DFT results

At the PBEsol ΔSCF on r2SCAN+rVV10 geometries level, a surface Ru atom (bonded to 9 Ru, and to N of the adsorbate; 0.2 Å above the adsorbate-free surface's top heavy atom; one of 3 alike) beside intact adsorbed ZrCp(NMe2)3 on bare Ru(0001) surface (coverage 0.99 per nm²) (remark: its lab check passed, but had no case like this) shows a Ru 3d5/2 binding energy (referenced to the Fermi level, calibrated to one measured line) of 279.83 eV and a binding energy offset of the ruthenium 3d5/2 photoemission peak from the substrate's own peak of -0.17 eV.

At the RPBE ΔSCF on r2SCAN+rVV10 geometries level, a surface Ru atom (bonded to 6 Al and 4 Ru, and to N of the adsorbate; 0.1 Å above the adsorbate-free surface's top heavy atom; one of 2 alike) beside adsorbed atomic N on bare RuAl(110) (coverage 1.00 per nm²) (remark: its lab check passed, but had no case like this; its calibration, in a metal, may not carry over) shows a Ru 3d5/2 binding energy (referenced to the Fermi level, calibrated to one measured line) of 279.38 eV.